| Formula | System | Functional | Remark | Theoretical mean energy of the second-lowest Bi p level in the gap (above the valence band edge) [eV] | Theoretical bottom of the second-lowest Bi p level in the gap (above the valence band edge) [eV] | Theoretical top of the second-lowest Bi p level in the gap (above the valence band edge) [eV] | Filling of the second-lowest Bi p level in the gap [%] | Share on Bi of the second-lowest Bi p level in the gap [%] |
|---|---|---|---|---|---|---|---|---|
| GaN (P63mc) with Bi on 2.78% of the N sites (1.2×10²¹ cm⁻³) | periodic array of neutral dopants, at the undoped r2SCAN lattice, no spin-orbit coupling | HSE06 on r2SCAN geometries | not checked against measurements | 1.59 | 1.51 | 1.72 | 100 | 35 |